Task: estimate the RPBE result for beta-quartz silica (remark: doubtful: it includes the strain energy of another functional's geometry).
Answer: energy relative to the C2221 phase 15.14 meV atom⁻¹